Crystal & Space group & System & Method & Ionization potential [eV] \\
\hline
hexagonal ZnIn2S4(0001) surface & P-3m1 & S-terminated, with In beneath, from the bulk band edges & HSE06 & 5.23 \\
CuV4O11(010) surface & Cm & CuV4O11-terminated, with CuV4O11 beneath, from the bulk band edges & r2SCAN & 7.75 \\
LiNO3(10-11) surface & R-3c & terminated by a half-occupied layer of LiO2, with NO beneath, from the bulk band edges & r2SCAN & 7.73 \\
Sr2VO4Cl & Pbcm & (010) surface, ending in Sr over 2 O, from the bulk band edges & r2SCAN & 6.38 \\